First-principles data

Compound, Space group, Case, Functional, Result
Mo2Ti2GeSi, P4mm, -, GGA-PBEsol, electronic DOS in a window of about ±0.2 eV centered on the Fermi energy 0.680 states/eV per atom; direction-averaged Drude plasma frequency 4.311 eV; intraband plasma frequency ω_p (E ∥ ab) 4.843 eV; ω_p ∥ c 2.973 eV; ρ × λ (directional average) 11.34 10⁻¹⁶ Ω m²; resistivity–mean free path product in the basal plane 9.441 10⁻¹⁶ Ω m²
Zn2Mg3O5, R-3m, +1.6% isotropic strain within the (0001) plane, GAM, mean atomic volume 10.2 Å³ per atom